DFT results

| formula | case | method | remark | result |
|---|---|---|---|---|
| gas-phase dissociative ionization e⁻ + MgH(NEtMe) → MgH + NEtMe⁺ (rearranged) + 2 e⁻ | - | B2GP-PLYP-D3(BJ)//ωB97X-D3(BJ) | not checked against measurements | thermochemical reaction threshold ΔE(0 K) 8.16 eV |
| amorphous InGaZnO4 (cooled at 3 K/ps) | O atom (neighbours In at 2.09 Å (which has 4 O), In at 2.16 Å (6 O), In at 2.17 Å (6 O), In at 2.39 Å (6 O)), defect-free, quenched sample 3 | r²SCAN ΔSCF | not checked against measurements; a learned potential made the glass | O 1s core-level binding energy shift relative to the O average in the defect-free film -0.43 eV |
| zinc-blende SiGe | point defect Hf_Si, an ordered alloy, in its lowest form at each charge | DD-r²SCAN | not checked against measurements | defect relaxation volume for q = 0 15.2 Å^3; formation energy sensitivity to equibiaxial tensile strain in the (001) plane for the defect with charge 0, ∂E_form/∂ε -107 meV/%; formation energy change per unit tensile strain under [110] uniaxial stress, defect charge 0 -52 meV/% |
| F at the Σ5 (001) twist grain boundary in fcc Ir | substituting on the most open Ir site, one solute atom per 0.74 nm² | r²SCAN | this method missed its lab check | segregation energy relative to a substitutional site in bulk Ir (negative = favorable segregation) -0.97 eV |
| amorphous HfO₂ with 6.7 F/nm² | reaction Hf* + F* + Hhfac(g) → Hf(hfac)* + HF(g) at a top Hf atom (originally bonded to 5 F and 1 O), 1.19 nm² cell | HSE06-D3(BJ)//r²SCAN+rVV10 | not checked against measurements; a state may be metastable; one patch of a glass that a learned potential made; the surface is metastable, as it has a lower form | ligand-uptake reaction energy -0.47 eV |
| amorphous In-Ga-Zn-O (In:Ga:Zn = 1:1:2) | O atom (neighbours Zn at 1.96 Å (which has 3 O), Zn at 2.07 Å (5 O), In at 2.11 Å (5 O), Zn at 2.16 Å (5 O), In at 2.63 Å (6 O); 2.66 Å from the defect) at interstitial H (charge -1; as H on metal; nearest metals Zn at 1.7 Å, Zn at 1.7 Å, Zn at 2.7 Å, In at 2.9 Å and Zn at 3.0 Å) | r²SCAN ΔSCF | not checked against measurements; a learned potential made the glass; usually not the lowest form at this charge; without the cell's charged background, about 0.2 eV higher per unit of positive charge | O 1s core-level binding energy shift relative to the O average in the defect-free film -0.23 eV |
| gas-phase reaction Ta(NtBu)(NEtMe)3 + H2O → Ta(NtBu)(NEtMe)2(OH) + HNEtMe | - | transition-state theory on ωB97M-V//PBE0-D3(BJ) | not checked against measurements; the reactants first form a complex; the barrier from the reactants' complex may be much higher | log10 of the rate per molecule in s⁻¹ at a co-reactant partial pressure of 100 Pa and 200 °C 2.2; log10 of the rate per molecule in s⁻¹ at a co-reactant partial pressure of 100 Pa and 300 °C 2.2; log10 of the rate per molecule in s⁻¹ at a co-reactant partial pressure of 100 Pa and 400 °C 2.1 |
| Ti_Mo in MoSi₂(112) (tetragonal, Si-terminated, site depth 5.0 Å) | - | rev-vdW-DF2 | - | height h of Ti above the top atoms of the bare surface -5.04 Å; distance of Ti from the ideal lattice position 0.01 Å; Ti–Si NN distance 2.57 Å; net charge on titanium (Bader partitioning) 1.06 e; largest shift in a host atom's position 0.04 Å |
| adsorbate-free Rh (111) facet | Cl atom (bonded to Ti, and to 2 Rh of the surface; one of 2 alike) of intact adsorbed TiCl4, coverage 1.01 per nm² | r²SCAN+rVV10 | - | d_Cl-Ti 2.46 Å; distance from Cl to the nearest surface Rh atom 2.52 Å; max. Cl-Rh bond length (adsorbate-substrate) 2.56 Å; vertical position with respect to the top non-H surface atom prior to adsorption 2.2 Å |
| bare Mo(110) vs. a-SiO₂ (4.1 OH/nm²) | initial uptake of MoO2Cl2 after the inhibitor hexamethyldisilazane (100 Pa; a full layer wherever it stays), precursor at 10 Pa | transition-state theory on r²SCAN+rVV10 (no better than guessing on published processes) | this method missed its lab check on sticking probabilities; first steps on ideal surfaces, not a film's selectivity; one patch of a glass that a learned potential made; the reference surface relaxed to a lower form; the slab has a lower form; this approach missed its lab check on selectivity | log10 of the uptake rate ratio of Mo(110) to SiO₂ at 250 °C 12.0 |
| gaseous InMe(vinyl) | name: methyl(vinyl)indium | ωB97M-V//ωB97X-D3(BJ) | - | ΔE for cation relaxation from the neutral equilibrium structure -1.12 eV; E(anion, optimized) − E(anion, neutral geometry) -0.42 eV |
| amorphous gallium zinc oxide with an atomic Ga:Zn ratio of 1:2 | O atom (bonded to 1 Ga and 3 Zn; 2.99 Å from the defect) at interstitial H (charge -1; as H on metal; nearest metals Ga at 1.6 Å, Zn at 1.8 Å, Zn at 2.8 Å, Ga at 2.9 Å and Ga at 2.9 Å) | LAK on r²SCAN geometries | such values missed their lab check; a learned potential made the glass; usually not the lowest form at this charge | electric quadrupole coupling constant C_Q of the O-17 nucleus -2.29 MHz |